Simulation summary

ordered LaTiHf0.5Zr0.5Pt2 (space group C222, orthorhombic) was studied in GGA-PBEsol, where its ΔEf equals -0.84 eV atom⁻¹.
PbPdS (space group Pca21, orthorhombic) was studied in GGA-PBEsol, where its ΔEf equals -0.38 eV atom⁻¹.
Lu4AsSb2Bi (space group P2/m) was studied in GGA-PBEsol, where its ΔEf equals -1.03 eV atom⁻¹.
Within SevenNet-0 (machine-learned potential), NaSbS2 (space group P4/mmm) is found to have a ΔEf of -0.57 eV atom⁻¹.
Mn2TiTe6 (space group P-3m1, trigonal) was studied in rev-vdW-DF2, where its ΔEf equals -0.36 eV atom⁻¹.
Within DFT-LDA, Ga2SrP2 (space group P63/mmc, hexagonal) (remark: doubtful: it includes the strain energy of another functional's geometry) is found to have a ΔEf of -0.69 eV atom⁻¹.
Within r2SCAN+rVV10, Ag4Cu (space group Immm, orthorhombic) is found to have a ΔEf of 0.07 eV atom⁻¹.
TaTi2Cr4Mo (space group Pmmm) was studied in HSE06 hybrid DFT, where its ΔEf equals 0.68 eV atom⁻¹.
Cr3Te2Se2 (space group C2/m, monoclinic) was studied in r2SCAN+rVV10, where its ΔEf equals -0.58 eV atom⁻¹.
Within SG4, Zn2SnPbSe4 (space group R3m, rhombohedral) (remark: doubtful: it includes the strain energy of another functional's geometry) is found to have a ΔEf of -0.41 eV atom⁻¹.
FeLiCs2Cl6 (space group Fm-3m, cubic) was studied in optPBE-vdW (remark: not the ground state), where its ΔEf equals -1.74 eV atom⁻¹.
Within r2SCAN meta-GGA, AuK5Cl4 (space group C2/m, monoclinic) is found to have a ΔEf of -1.82 eV atom⁻¹.
HfInNaF6 (space group P312, trigonal) was studied in r2SCAN meta-GGA, where its ΔEf equals -3.38 eV atom⁻¹.
Within r2SCAN meta-GGA, Rh4W (space group I4/m, tetragonal) is found to have a ΔEf of -0.14 eV atom⁻¹.
AlCr2V3 (space group P4/mmm, tetragonal) was studied in GGA-PBEsol, where its ΔEf equals -0.12 eV atom⁻¹.
strontium nitride (Sr3N2) (space group P-3m1, trigonal) was studied in r2SCAN meta-GGA, where its ΔEf equals -0.60 eV atom⁻¹. Measurements on Sr3N2 (phase not stated) find a formation enthalpy of -93.5 kcal/mol (298 K).
Within r2SCAN meta-GGA, GaNiInF6 (space group P312, trigonal) is found to have a ΔEf of -2.43 eV atom⁻¹.
lithium nitride (Li3N) (space group Cmcm, orthorhombic) was studied in GGA-PBEsol, where its ΔEf equals -0.43 eV atom⁻¹. Measurements on Li3N (P6/mmm) find a formation enthalpy of -164.6 kJ/mol (298 K).
Bi2Pb5O2 (space group P4/mmm, tetragonal) was studied in MS-B86bl, where its ΔEf equals -0.29 eV atom⁻¹.
Al8Mo3Ti (space group Pm, monoclinic) was studied in PET-MAD-S 1.6 (machine-learned potential), where its ΔEf equals -0.12 eV atom⁻¹.
HfTiNb2Se2Te6 (space group P1) was studied in HSE06+D3(BJ) (remark: doubtful: it includes the strain energy of another functional's geometry), where its ΔEf equals -0.75 eV atom⁻¹.
In2AgAsSe2 (space group I-4m2, tetragonal) was studied in MS2, where its ΔEf equals -0.31 eV atom⁻¹.
Within HSE06+D3(BJ), LiC2N3 (space group Cmcm, orthorhombic) (remark: doubtful: it includes the strain energy of another functional's geometry) is found to have a ΔEf of -0.08 eV atom⁻¹.
Within r2SCAN meta-GGA, Pt6IrMn (space group I4/mmm, tetragonal) (remark: doubtful: it includes the strain energy of another functional's geometry) is found to have a ΔEf of -0.24 eV atom⁻¹.
NbY3O7 (space group Pnma, orthorhombic) was studied in vdW-DF (remark: doubtful: it includes the strain energy of another functional's geometry), where its ΔEf equals -3.60 eV atom⁻¹.
CuCo7Ta3Nb (space group P3m1, trigonal) was studied in GGA-PBEsol, where its ΔEf equals -0.19 eV atom⁻¹.
Zn2Ag5 (space group I4/mmm, tetragonal) was studied in MACE-MPA-0 (machine-learned potential), where its ΔEf equals -0.01 eV atom⁻¹.
ZnAuRhV (space group I-4m2, tetragonal) was studied in PET-OMat-S (machine-learned potential), where its ΔEf equals -0.21 eV atom⁻¹.
Within SevenNet-l3i5 (machine-learned potential), CuLu2O4 (space group I4/mmm, tetragonal) is found to have a ΔEf of -2.72 eV atom⁻¹.
Within r2SCAN meta-GGA, Sc2TiO (space group P63/mmc) is found to have a ΔEf of -1.57 eV atom⁻¹.
Re2V2C3 (space group C2/m, monoclinic) was studied in MS2 (remark: doubtful: it includes the strain energy of another functional's geometry), where its ΔEf equals -0.06 eV atom⁻¹.
K2SnF6 (space group Fm-3m) was studied in SCAN (remark: doubtful: it includes the strain energy of another functional's geometry), where its ΔEf equals -2.94 eV atom⁻¹.